DFT results

Compound  Symmetry  Method  Atomic volume [Å3/atom]
Sr2CaPd3Si6  C2/m  GGA-PBEsol  19.7
rhombohedral Zr3Te2Se  R32  SevenNet-0 (machine-learned potential)  23.1